Relaxed structures from a DFT study of an S vacancy near the interface of amorphous Al2O3 on monolayer MoS2

They can include metastable forms and reference structures, such as a clean host or a free molecule. Learned potentials proposed many of the starting structures, and made any amorphous part.

A periodic cell (Al60H8Mo16O94S31, charge +1, net moment 1 μB), relaxed in HSE06+D3(BJ):
209
Lattice="12.6898 0 0 0 10.9897 0 0 0 19.6064" pbc="T T T"
S 0.592 7.024 1.546
S 3.761 7.041 1.543
S 3.753 1.572 1.591
S 6.92 1.567 1.599
S 10.096 1.559 1.607
S 2.147 4.323 1.588
S 5.355 4.32 1.562
S 8.512 4.3 1.607
S 11.692 4.299 1.607
S 6.918 7.022 1.561
S 10.089 7.05 1.595
S 2.204 9.802 1.556
S 5.316 9.804 1.556
S 8.505 9.8 1.589
S 11.663 9.798 1.599
S 0.567 1.577 1.663
Mo 2.18 0.638 3.129
Mo 5.331 0.642 3.125
Mo 8.5 0.639 3.134
Mo 11.677 0.631 3.146
Mo 3.754 3.424 3.116
Mo 6.915 3.397 3.142
Mo 10.101 3.394 3.148
Mo 5.315 6.144 3.079
Mo 8.503 6.134 3.134
Mo 11.692 6.143 3.122
Mo 2.197 6.158 3.078
Mo 3.762 8.842 3.068
Mo 0.599 8.865 3.082
Mo 6.898 8.869 3.098
Mo 10.089 8.881 3.134
Mo 0.59 3.413 3.175
S 3.755 1.573 4.649
S 5.305 4.364 4.648
S 0.644 7.062 4.625
S 6.858 7.057 4.636
S 2.197 9.717 4.596
S 5.305 9.746 4.629
S 0.589 1.547 4.675
S 10.092 1.548 4.672
S 6.91 1.554 4.671
S 8.507 4.307 4.681
S 11.684 4.338 4.664
S 2.215 4.388 4.653
S 10.1 7.058 4.659
S 8.484 9.786 4.66
S 11.705 9.774 4.656
H 1.813 10.599 6.604
H 8.279 7.025 6.778
H 9.117 2.378 7.241
H 3.212 2.357 7.308
O 2.24 2.654 7.321
O 11.327 3.568 7.332
O 2.234 10.909 7.411
O 10.526 9.17 7.63
O 11.621 6.616 7.674
O 8.479 6.925 7.715
O 12.323 0.673 7.817
O 4.694 2.07 7.758
O 0.719 8.926 7.836
O 9.452 1.769 7.902
O 6.591 4.601 7.992
O 1.04 5.371 8.04
O 3.805 4.812 8.106
Al 11.975 4.936 8.121
Al 1.329 1.333 8.19
Al 11.296 2.101 8.23
Al 10.203 7.585 8.182
Al 11.964 9.905 8.209
Al 0.744 7.177 8.29
O 2.693 7.602 8.291
Al 5.206 3.638 8.403
O 4.504 9.931 8.418
Al 2.145 4.063 8.467
Al 2.49 9.404 8.463
Al 7.074 6.11 8.611
O 5.567 7.168 8.578
Al 5.119 0.649 8.695
Al 3.909 6.439 8.767
O 6.786 1.121 9.119
O 0.473 2.788 9.126
Al 8.499 1.454 9.389
Al 5.476 8.763 9.365
O 2.333 1.13 9.634
O 11.536 4.886 9.848
O 10.065 7.26 9.883
O 10.9 1.976 9.984
O 0.204 7.351 9.985
O 11.99 9.939 9.988
O 9.333 0.098 10.138
O 5.205 3.414 10.186
O 2.565 3.771 10.152
O 6.84 9.397 10.221
O 2.127 9.682 10.219
O 7.556 6.229 10.307
O 4.819 0.574 10.496
O 3.646 6.189 10.516
Al 1.541 2.384 10.627
O 7.985 2.623 10.626
Al 11.699 3.372 10.725
Al 11.492 6.468 10.748
Al 11.221 0.329 10.807
Al 3.085 0.177 10.939
Al 6.17 1.958 10.852
O 4.609 8.596 10.883
Al 0.549 8.885 10.889
Al 8.193 10.156 11.05
Al 3.938 4.474 11.094
Al 8.889 7.191 11.302
O 0.184 0.929 11.37
Al 3.381 7.587 11.627
Al 5.592 9.997 11.725
O 0.436 3.272 11.814
Al 6.792 5.657 11.779
O 9.12 8.885 11.81
O 7.022 0.227 11.966
O 10.49 3.616 12.036
O 2.574 1.702 12.129
Al 8.788 3.171 12.062
O 10.206 6.306 12.096
O 1.721 7.969 12.118
O 12.525 5.737 12.228
O 5.274 5.002 12.264
O 12.014 8.451 12.283
O 3.868 10.383 12.407
O 10.623 10.87 12.474
O 5.846 2.324 12.607
O 2.825 4.418 12.623
O 7.665 4.367 12.676
O 7.698 6.843 12.723
Al 0.734 1.569 12.904
Al 10.508 9.147 12.979
Al 0.957 4.466 13.073
Al 10.904 5.018 13.089
Al 0.423 7.205 13.104
O 8.797 1.843 13.184
O 6.17 9.075 13.163
O 3.968 7.17 13.307
Al 7.054 1.296 13.592
Al 3.163 2.752 13.592
Al 10.292 1.086 13.683
Al 6.049 3.86 13.664
O 1.383 0.075 13.799
Al 3.117 10.878 13.855
Al 3.34 5.633 13.994
O 11.971 1.588 14.061
O 1.434 2.898 14.111
Al 8.065 5.781 14.09
O 1.512 5.92 14.113
Al 4.869 8.448 14.134
O 12.14 4.393 14.283
O 9.602 4.876 14.298
O 9.438 8.7 14.431
O 4.301 3.926 14.451
O 3.71 1.347 14.635
O 12.05 7.193 14.632
Al 7.448 9.192 14.72
O 6.845 2.665 14.795
O 6.514 5.297 14.79
O 6.919 10.954 14.768
O 3.614 9.539 14.909
O 11.693 9.795 14.897
Al 0.218 0.018 15.092
O 9.756 0.472 15.189
Al 12.553 2.881 15.359
O 5.99 8.289 15.462
Al 0.024 5.691 15.631
O 8.429 6.626 15.694
Al 10.098 7.17 15.722
O 3.593 5.89 15.797
Al 9.881 4.401 16.011
Al 12.501 8.425 15.952
Al 10 9.836 15.979
O 0.464 1.348 16.247
O 10.765 2.868 16.195
Al 4.413 4.373 16.204
O 1.096 9.694 16.243
Al 4.058 1.49 16.38
O 0.645 4.162 16.445
O 10.981 5.722 16.377
O 8.216 9.672 16.388
Al 2.843 9.573 16.485
Al 7.044 0.072 16.601
Al 9.82 1.446 16.643
Al 7 2.806 16.555
Al 7.068 5.563 16.569
O 0.934 7.059 16.575
O 10.86 8.393 16.738
O 3.339 3.069 16.796
O 8.311 4.186 16.758
O 5.711 1.362 16.856
O 5.886 4.136 17.031
O 8.134 1.49 17.108
Al 2.597 6.657 17.085
Al 5.542 8.126 17.148
O 2.992 0.25 17.172
O 3.604 8.184 17.292
O 10.542 0.055 17.457
Al 1.942 3.872 17.576
Al 1.337 0.818 17.654
O 6.293 6.705 17.651
O 5.929 9.833 17.657
H 11.284 10.942 18.065
O 2.54 5.348 18.202
H 5.362 10.301 18.273
O 1.507 2.404 18.531
H 0.454 9.925 18.754
O 0.415 10.878 18.78
H 1.024 2.415 19.366

A periodic cell (Al60H8Mo16O94S31, charge -3, net moment 1 μB), relaxed in HSE06+D3(BJ):
209
Lattice="12.6898 0 0 0 10.9897 0 0 0 19.6064" pbc="T T T"
S 4.031 7.132 1.541
S 4.009 1.623 1.605
S 7.195 1.64 1.633
S 5.623 4.334 1.572
S 2.43 4.393 1.601
S 7.214 7.145 1.599
S 0.817 7.184 1.592
S 10.352 7.165 1.647
S 2.365 9.929 1.565
S 5.613 9.882 1.573
S 8.764 9.904 1.64
S 0.818 1.679 1.712
S 10.35 1.675 1.663
S 8.782 4.399 1.652
S 11.956 4.427 1.656
S 11.89 9.92 1.668
Mo 5.603 6.164 3.035
Mo 3.936 8.976 3.023
Mo 5.592 0.709 3.138
Mo 4.038 3.459 3.129
Mo 2.45 6.283 3.077
Mo 7.179 8.963 3.147
Mo 2.425 0.724 3.159
Mo 8.763 0.736 3.187
Mo 11.919 0.749 3.203
Mo 0.858 3.526 3.192
Mo 7.181 3.467 3.168
Mo 10.37 3.508 3.196
Mo 8.769 6.236 3.168
Mo 11.956 6.268 3.171
Mo 0.813 9.012 3.151
Mo 10.331 8.993 3.194
S 5.513 9.804 4.63
S 4.018 1.631 4.666
S 7.154 1.633 4.715
S 0.85 1.662 4.713
S 10.35 1.672 4.727
S 5.556 4.437 4.672
S 8.757 4.409 4.713
S 2.508 4.494 4.663
S 11.975 4.46 4.702
S 7.086 7.121 4.664
S 0.925 7.181 4.69
S 10.347 7.161 4.717
S 2.448 9.814 4.664
S 8.729 9.888 4.715
S 11.933 9.898 4.722
H 2.05 10.748 6.555
H 8.195 7.022 6.746
H 8.687 1.558 6.917
H 3.093 2.318 7.316
O 11.247 3.502 7.333
O 2.145 2.643 7.399
O 2.113 10.934 7.509
O 9.189 1.547 7.737
O 11.563 6.525 7.748
O 8.419 6.92 7.691
O 10.44 9.129 7.741
O 12.172 0.659 7.829
O 4.629 2.09 7.832
O 0.616 8.884 7.908
Al 10.944 1.97 7.968
O 6.592 4.588 8.059
O 3.822 4.857 8.06
O 0.987 5.336 8.069
Al 1.154 1.359 8.239
Al 11.929 4.816 8.159
Al 10.135 7.51 8.167
Al 11.883 9.889 8.22
Al 0.625 7.122 8.275
O 2.629 7.603 8.317
Al 5.193 3.651 8.393
Al 2.198 4.128 8.377
Al 2.341 9.386 8.444
O 4.486 9.956 8.4
Al 7.044 6.122 8.591
O 5.537 7.187 8.569
Al 5.092 0.648 8.681
Al 3.887 6.474 8.733
O 6.743 1.118 9.167
O 0.381 2.769 9.253
Al 5.419 8.783 9.331
Al 8.495 1.454 9.4
O 2.157 1.126 9.705
O 10.553 1.939 9.741
O 11.484 4.73 9.887
O 10.004 7.161 9.88
O 0.114 7.29 10.003
O 11.931 9.965 10.032
O 2.608 3.841 10.072
O 9.204 0.014 10.166
O 5.197 3.462 10.204
O 6.759 9.38 10.249
O 2.032 9.669 10.225
O 7.481 6.23 10.312
O 4.737 0.593 10.488
O 3.643 6.208 10.497
Al 1.602 2.54 10.608
O 7.928 2.6 10.645
Al 11.714 3.059 10.63
Al 11.425 6.314 10.711
Al 10.956 0.283 10.759
Al 6.12 1.967 10.839
O 4.52 8.63 10.839
Al 3.01 0.169 10.91
Al 0.446 8.831 10.879
Al 3.937 4.506 11.086
Al 8.095 10.093 11.11
Al 8.85 7.124 11.294
O 12.339 1.235 11.381
Al 3.309 7.609 11.582
Al 5.502 9.991 11.711
O 0.473 3.333 11.807
Al 6.737 5.631 11.782
O 9.065 8.816 11.815
O 6.938 0.198 11.997
O 10.489 3.455 12.023
O 2.459 1.703 12.104
Al 8.752 3.146 12.062
O 10.131 6.174 12.072
O 1.648 7.946 12.096
O 5.209 5.02 12.317
O 12.464 5.723 12.25
O 11.955 8.454 12.324
O 3.776 10.379 12.381
O 10.455 10.825 12.489
O 5.755 2.316 12.604
O 2.801 4.392 12.588
O 7.606 4.333 12.651
O 7.658 6.806 12.727
Al 0.583 1.652 12.841
Al 10.866 4.894 13.048
Al 10.441 9.123 13.012
Al 0.929 4.483 13.083
Al 0.366 7.188 13.107
O 6.092 9.053 13.146
O 8.699 1.825 13.19
O 3.915 7.191 13.236
Al 6.966 1.28 13.594
Al 3.086 2.746 13.611
O 1.242 0.084 13.657
Al 10.206 1.082 13.675
Al 5.943 3.84 13.708
Al 2.983 10.856 13.81
Al 3.368 5.616 13.935
O 11.878 1.59 14.074
O 1.361 2.896 14.116
Al 8.033 5.709 14.062
O 1.506 5.904 14.096
Al 4.793 8.435 14.129
O 12.096 4.377 14.299
O 9.546 4.759 14.264
O 9.363 8.647 14.441
O 4.189 3.924 14.507
O 3.611 1.302 14.596
O 12.038 7.18 14.648
O 6.474 5.271 14.75
Al 7.371 9.182 14.724
O 6.753 2.633 14.793
O 6.839 10.932 14.772
O 3.538 9.539 14.869
O 11.581 9.795 14.88
Al 0.148 10.981 15.027
O 9.661 0.475 15.183
Al 12.475 2.852 15.374
O 5.91 8.319 15.467
Al 12.631 5.664 15.649
O 3.656 6.033 15.662
O 8.379 6.547 15.672
Al 10.005 7.168 15.738
Al 9.778 4.375 16.007
Al 12.443 8.403 15.959
O 1.069 9.619 16.026
Al 9.942 9.841 15.985
O 0.415 1.303 16.212
O 10.683 2.851 16.216
Al 3.972 1.431 16.347
O 10.89 5.703 16.348
Al 4.156 4.449 16.403
O 8.156 9.651 16.372
O 0.551 4.137 16.484
Al 6.948 5.5 16.529
Al 2.772 9.564 16.459
Al 6.96 0.036 16.623
Al 6.869 2.765 16.556
O 0.883 6.994 16.609
Al 9.73 1.424 16.659
O 3.197 2.949 16.741
O 8.197 4.138 16.733
O 10.799 8.377 16.726
O 5.622 1.318 16.822
O 5.744 4.105 16.976
Al 2.596 6.671 16.954
O 2.882 0.217 17.136
O 8.037 1.462 17.104
Al 5.471 8.111 17.161
O 3.54 8.187 17.255
O 10.466 0.023 17.431
Al 1.86 3.763 17.578
O 6.196 6.659 17.582
Al 1.247 0.803 17.669
O 5.88 9.788 17.701
O 2.84 5.173 17.817
H 11.255 10.863 17.988
O 1.379 2.364 18.546
O 0.237 10.686 18.48
H 5.702 10.052 18.615
H 0.271 10.386 19.392
H 1.141 2.309 19.505

A periodic cell (Al60H8Mo16O94S31, charge +2, net moment 2 μB), relaxed in HSE06+D3(BJ):
209
Lattice="12.6898 0 0 0 10.9897 0 0 0 19.6064" pbc="T T T"
S 10.107 1.449 1.622
S 3.767 1.487 1.596
S 6.942 1.466 1.607
S 2.148 4.219 1.591
S 5.385 4.211 1.566
S 8.53 4.192 1.623
S 11.695 4.191 1.621
S 0.585 6.914 1.553
S 3.775 6.944 1.634
S 6.951 6.916 1.562
S 10.103 6.942 1.603
S 2.209 9.73 1.554
S 5.336 9.732 1.557
S 8.519 9.695 1.598
S 11.678 9.694 1.603
S 0.571 1.476 1.663
Mo 8.512 0.533 3.148
Mo 2.186 0.553 3.132
Mo 5.348 0.558 3.134
Mo 3.767 3.34 3.118
Mo 2.167 6.037 3.079
Mo 5.373 6.022 3.081
Mo 8.522 6.03 3.146
Mo 11.695 6.035 3.137
Mo 0.618 8.761 3.083
Mo 3.774 8.801 3.066
Mo 6.904 8.767 3.101
Mo 10.104 8.771 3.141
Mo 11.693 0.524 3.157
Mo 0.596 3.306 3.182
Mo 6.933 3.292 3.154
Mo 10.114 3.282 3.165
S 0.643 6.958 4.636
S 6.883 6.954 4.645
S 2.211 9.644 4.601
S 5.318 9.669 4.637
S 0.601 1.448 4.684
S 10.107 1.434 4.685
S 3.766 1.494 4.653
S 6.925 1.455 4.686
S 8.521 4.202 4.694
S 11.693 4.221 4.674
S 2.214 4.283 4.662
S 5.332 4.258 4.66
S 10.112 6.953 4.672
S 8.493 9.674 4.663
S 11.725 9.659 4.656
H 1.679 10.549 6.668
H 8.266 7.076 6.79
H 3.245 2.382 7.294
H 9.182 2.526 7.318
O 2.267 2.672 7.288
O 11.334 3.61 7.314
O 2.23 10.911 7.365
O 10.53 9.198 7.606
O 4.709 2.093 7.737
O 11.619 6.649 7.663
O 8.478 6.957 7.72
O 12.338 0.695 7.797
O 0.721 8.955 7.817
O 9.482 1.839 7.916
O 6.593 4.631 7.978
O 1.044 5.399 8.024
O 3.805 4.834 8.093
Al 11.979 4.976 8.123
Al 1.356 1.351 8.161
Al 10.204 7.618 8.185
Al 11.966 9.933 8.206
Al 11.355 2.15 8.253
Al 0.755 7.208 8.286
O 2.697 7.629 8.277
Al 5.21 3.664 8.398
O 4.503 9.958 8.413
Al 2.142 4.078 8.451
Al 2.512 9.433 8.462
Al 7.073 6.136 8.617
O 5.566 7.194 8.572
Al 5.128 0.678 8.694
Al 3.908 6.46 8.763
O 6.794 1.153 9.111
O 0.487 2.803 9.065
Al 8.505 1.494 9.385
Al 5.478 8.788 9.366
O 2.344 1.154 9.612
O 11.532 4.92 9.845
O 10.064 7.299 9.883
O 10.933 2.017 10.002
O 0.206 7.383 9.974
O 11.989 9.965 9.979
O 9.341 0.139 10.133
O 2.551 3.79 10.139
O 5.199 3.436 10.176
O 6.844 9.427 10.216
O 2.131 9.71 10.21
O 7.554 6.256 10.311
O 4.822 0.603 10.489
O 3.639 6.211 10.508
Al 1.521 2.398 10.607
O 7.984 2.658 10.627
Al 11.232 0.358 10.808
Al 11.659 3.433 10.765
Al 11.49 6.513 10.753
Al 3.086 0.21 10.935
Al 6.17 1.984 10.853
O 4.612 8.618 10.883
Al 0.555 8.915 10.885
Al 8.197 10.193 11.044
Al 3.927 4.494 11.086
Al 8.882 7.228 11.308
O 0.21 0.939 11.358
Al 3.382 7.607 11.626
Al 5.593 10.022 11.727
O 0.422 3.294 11.799
Al 6.784 5.689 11.784
O 9.118 8.923 11.812
O 7.02 0.257 11.963
O 2.571 1.729 12.117
Al 8.768 3.203 12.075
O 10.463 3.665 12.059
O 10.203 6.348 12.097
O 1.722 7.996 12.111
O 12.518 5.763 12.222
O 5.266 5.026 12.256
O 12.013 8.473 12.271
O 3.869 10.412 12.402
O 10.63 10.9 12.471
O 5.844 2.353 12.605
O 2.817 4.441 12.615
O 7.653 4.402 12.69
O 7.689 6.877 12.728
Al 0.738 1.588 12.898
Al 10.511 9.175 12.982
Al 0.949 4.489 13.064
Al 10.892 5.069 13.105
Al 0.425 7.23 13.1
O 8.789 1.869 13.189
O 6.164 9.103 13.168
O 3.964 7.19 13.307
Al 7.046 1.323 13.595
Al 3.158 2.776 13.582
Al 10.287 1.112 13.68
Al 6.041 3.889 13.662
O 1.382 0.1 13.8
Al 3.116 10.901 13.852
Al 3.33 5.655 13.994
O 11.969 1.611 14.054
O 1.426 2.923 14.101
Al 8.046 5.821 14.103
O 1.507 5.943 14.108
Al 4.863 8.469 14.135
O 12.132 4.422 14.281
O 9.591 4.933 14.311
O 4.292 3.952 14.445
O 9.434 8.721 14.434
O 3.705 1.374 14.629
O 12.05 7.218 14.625
Al 7.438 9.218 14.72
O 6.834 2.694 14.799
O 6.495 5.328 14.803
O 6.913 10.981 14.769
O 3.603 9.559 14.907
O 11.688 9.817 14.882
Al 0.206 0.048 15.084
O 9.755 0.496 15.188
Al 12.546 2.908 15.352
O 5.982 8.309 15.465
Al 0.017 5.719 15.628
O 8.407 6.664 15.712
Al 10.081 7.199 15.729
O 3.578 5.906 15.807
Al 12.493 8.45 15.942
Al 9.875 4.433 16.016
Al 9.991 9.86 15.974
O 0.451 1.373 16.249
O 10.758 2.898 16.191
Al 4.42 4.396 16.194
O 1.081 9.727 16.256
Al 4.055 1.518 16.372
O 0.64 4.189 16.441
O 10.975 5.755 16.383
O 8.209 9.699 16.39
Al 2.83 9.595 16.481
Al 7.04 0.101 16.6
Al 9.813 1.475 16.637
Al 6.996 2.836 16.557
Al 7.058 5.596 16.583
O 0.929 7.088 16.573
O 10.856 8.423 16.736
O 3.34 3.098 16.8
O 8.305 4.218 16.767
O 5.704 1.388 16.861
O 5.881 4.165 17.045
O 8.129 1.52 17.11
Al 2.587 6.679 17.09
O 2.993 0.275 17.168
Al 5.535 8.157 17.15
O 3.594 8.211 17.3
O 10.532 0.087 17.462
Al 1.336 0.836 17.644
Al 1.94 3.901 17.567
O 6.283 6.739 17.674
O 5.922 9.866 17.665
H 11.269 10.977 18.072
O 2.51 5.379 18.227
H 5.295 10.366 18.19
O 1.503 2.428 18.535
H 0.418 9.94 18.656
O 0.455 10.884 18.805
H 0.922 2.467 19.3
